Calculations on polar orthorhombic Hf$_{0.5}$Zr$_{0.5}$O$_{2}$ (space group 29) with cation-site Mg at 3.12% and compensating O vacancies on 1.56% of the O sublattice (+2% biaxial strain relative to the polar phase's (001) plane, lowest-energy orientation for this phase, one Zr$_{16}$Hf$_{15}$MgO$_{63}$ SQS cell) with r2SCAN+rVV10 yield a volume per cation site of 34.22 Å³ and a mean in-plane stress (positive if tensile) of 5.8 GPa.